Computed values

amorphous InGaZnO₄, Ga atom (bonded to 4 O; 3.00 Å from the defect) at an O vacancy (charge 0; the missing O was bonded to 1 In and 2 Zn; nearest metals Zn at 1.9 Å, In at 1.9 Å, Zn at 2.3 Å, Ga at 2.8 Å and Ga at 3.0 Å) | DFT-r2SCAN (remark: such values missed their lab check; a learned potential made the glass) | ⁷¹Ga C_Q 12.3 MHz | EFG tensor asymmetry 0.41